* rhombohedral ordered Hf1.5Zr0.5C [R-3m, #166], (01-12)-oriented surface, slab: large: RPBE DFT-RPBE adsorption energy E_ads of H -0.77 eV
* hexagonal ReTiSi [P-62m, #189], (0001)-oriented surface, slab: large: RPBE DFT-RPBE adsorption energy E_ads of H -0.902 eV